r2SCAN+rVV10 run on Fm-3m NiSi2(110) on C2/m NbAs2(001) finished: closest atomic contact across the interface = 2.45 Å, Φ(NiSi₂) − Φ(NbAs₂) = 0.818 eV
r2SCAN+rVV10 with HSE06 band edges run on 1L-α-In₂Se₃ (octahedral In down)/Ti (10-11) (remark: the sheet didn't stay whole; this method failed a lab check: a barrier's change between two contacts, against spectra) finished: n-type Schottky barrier = 0.104 eV, p-type Schottky barrier = 1.43 eV
r2SCAN+rVV10 run on fcc Au (110) on a cubic SrF₂ (110) substrate, fit 4 finished: closest atomic contact across the interface = 2.59 Å, dipole potential step across the interface = 1.12 eV
r2SCAN+rVV10 run on ZrSSe/MoSSe bilayer finished: interlayer binding energy per unit area = 15.7 meV/Å^2, interfacial distance = 3.50 Å, interlayer dipole step = 0.0906 eV
r2SCAN meta-GGA run on cubic perovskite BaPaO₃ finished: first-step magnesium uptake by weight of starting material = 29.2 %
r2SCAN+rVV10 run on tetragonal BaTe₂ (112) on a tetragonal K₂PtCl₄ (201) substrate finished: ideal work of separation = 0.301 J m-2, closest atomic contact across the interface = 3.21 Å, dipole potential step across the interface = 0.711 eV
r2SCAN+rVV10 run on R-3m RbLuO2(10-14) on Pn-3m Cu2O(110), fit 2 finished: ideal work of separation = 1.32 J m-2, closest atomic contact across the interface = 1.83 Å, dipole potential step across the interface = -2.26 eV
HSE06 hybrid DFT run on tetragonal ordered Cd₀.₅Zn₀.₅GeP₂ (I-4, no. 82) finished: theoretical lowest direct bandgap = 1.91 eV, theoretical fundamental gap including spin–orbit effects = 1.83 eV
r2SCAN meta-GGA run on Sc2Ti4O9 (P-3c1) finished: energy released on reaction with solid Cu = 0.00 eV per Cu atom, first-step copper uptake by weight of starting material = 0.0 %
r2SCAN meta-GGA run on T2-Ta₅SiB₂ (I4/mcm, no. 140) finished: smallest commensurate supercell area on AlN(0001) with strain ≤ 2% = 67 Å², lattice mismatch strain with the AlN(0001) substrate at the best simple match = 13.4 %
r2SCAN+rVV10 run on trigonal Ge₂As₂Te₅ (0001) on a paraelectric BaAl₂O₄ (0001) substrate finished: ideal work of separation = 0.413 J m-2, closest atomic contact across the interface = 2.93 Å, dipole potential step across the interface = -0.383 eV
r2SCAN meta-GGA run on Cu impurity in Ag at T = 850 K finished: Gibbs energy of GB segregation = -0.218 eV, lowest site segregation energy ΔE_seg = -0.310 eV, solute-induced volume change ΔV per solute atom = -5.38 Å3
r2SCAN+rVV10 run on P-4m2 Si3Ge(112) [diamond structure (110)] on P63/mmc MoS2(0001) finished: ideal work of separation = 0.262 J m-2, closest atomic contact across the interface = 2.47 Å, dipole potential step across the interface = -0.228 eV
r2SCAN+rVV10 run on YF₃ (111) covered by In (101) (remark: this method failed a lab check: a work of adhesion's change between two substrates) finished: ideal work of separation = 0.390 J m-2, work of adhesion Wad (at most 2γ_metal) = 0.386 J m-2, wetting angle θ = 105 degrees
r2SCAN+rVV10 run on cubic Co₂MnSi (110) on a L21 Co₂FeSi (110) substrate finished: closest atomic contact across the interface = 2.44 Å, Φ(Co₂MnSi) − Φ(Co₂FeSi) = -0.165 eV
r2SCAN+rVV10 with HSE06 band edges run on cubic BaO (100) on top of P-AuBr (001) finished: valence-band offset (BaO minus AuBr) = 1.12 eV, conduction-band offset (BaO minus AuBr) = 1.84 eV